Simulation summary

When V_O+F near the SiO2/4H-SiC polar-face interfaces (in a-SiO2 2.6 Å from interface 1, the Si-face 4H-SiC(0001)/a-SiO2 interface) is calculated with hybrid DFT (HSE06) (remark: one site in one model; the passivant doesn't stay bonded at the defect; not checked against measurements), the F binding energy relative to the gas-phase atom (positive when bound, electron chemical potential at the 4H-SiC CBM) is 5.39 eV.